{"compound": "InGaZnO4 in the amorphous phase", "system": "O atom (bonded to 2 In and 1 Zn; 2.91 Å from the defect) at an O vacancy holding two H (charge +2; as one H on metal and a hydroxyl; the missing O was bonded to 1 Ga and 3 Zn; nearest metals Zn at 1.8 Å, Zn at 1.9 Å, Zn at 2.7 Å, Ga at 3.1 Å and In at 3.4 Å)", "method": "LAK on r2SCAN geometries", "remark": "such values missed their lab check; a learned potential made the glass", "quadrupole coupling C_Q of ¹⁷O [MHz]": 5.47}